| Crystal | Symmetry | System | Theory | Result |
|---|---|---|---|---|
| SnCo₂Ti | #123 | (110) slab, slab thickness = 6.5 Å | PBEsol | mean distance to the closest neighbouring atom 2.482 Å; film thickness measured between the outermost atomic centers 4.989 Å; minimum nearest-neighbour distance 2.397 Å |
| Ga₂AsSb | #31 | (100) slab, slab thickness = 8.3 Å | HSE06 | mean distance to the closest neighbouring atom 2.497 Å; film thickness measured between the outermost atomic centers 7.106 Å; minimum nearest-neighbour distance 2.432 Å |
| Pd₂Mg₄Ca | #136 | (001) slab, slab thickness = 4.4 Å | r²SCAN | mean distance to the closest neighbouring atom 2.623 Å; film thickness measured between the outermost atomic centers 2.488 Å; minimum nearest-neighbour distance 2.558 Å |
| YRhGe | Pnma | (110) surface, 7.2 Å film | r²SCAN | mean distance to the closest neighbouring atom 2.557 Å; film thickness measured between the outermost atomic centers 6.294 Å; minimum nearest-neighbour distance 2.342 Å |
| Fe₂MnGe | #216 | (110) slab, slab thickness = 7.9 Å | PBEsol | mean distance to the closest neighbouring atom 2.408 Å; film thickness measured between the outermost atomic centers 6.567 Å; minimum nearest-neighbour distance 2.362 Å |
| GaSrP | #62 | (001) slab, slab thickness = 8.7 Å | r²SCAN | mean distance to the closest neighbouring atom 2.671 Å; film thickness measured between the outermost atomic centers 7.601 Å; minimum nearest-neighbour distance 2.450 Å |
| Co₂Se₃ | #167 | (0001) slab, slab thickness = 10.3 Å | PBEsol | mean distance to the closest neighbouring atom 2.261 Å; film thickness measured between the outermost atomic centers 8.886 Å; minimum nearest-neighbour distance 2.186 Å |
| Al₂Ru₃Ti | - | film, in (010) orientation,, ~13 Å slab cut parallel to {110} of the cubic parent structure, with Ge occupying the outermost Al sites | PBEsol | mean distance to the closest neighbouring atom 2.580 Å; thickness excluding van der Waals radii 10.51 Å; nearest-neighbour distance from a substitution site to the rest of the slab 2.559 Å |
| RhRuZr₄ | #123 | (101) slab, slab thickness = 9.4 Å | r²SCAN | mean distance to the closest neighbouring atom 2.686 Å; film thickness measured between the outermost atomic centers 8.410 Å; minimum nearest-neighbour distance 2.519 Å |
| GaAgSc | #189 | (10-10) slab, slab thickness = 6.4 Å | r²SCAN | mean distance to the closest neighbouring atom 2.723 Å; film thickness measured between the outermost atomic centers 4.753 Å; minimum nearest-neighbour distance 2.661 Å |
| In₂Zn₂Mg₂Sr | #166 | (11-20) slab, slab thickness = 6.9 Å | r²SCAN | mean distance to the closest neighbouring atom 2.830 Å; film thickness measured between the outermost atomic centers 5.090 Å; minimum nearest-neighbour distance 2.591 Å |
| Mo₃W₂Ta₄ | #164 | (10-10) slab, slab thickness = 11.7 Å | r²SCAN | mean distance to the closest neighbouring atom 2.660 Å; film thickness measured between the outermost atomic centers 10.20 Å; minimum nearest-neighbour distance 2.492 Å |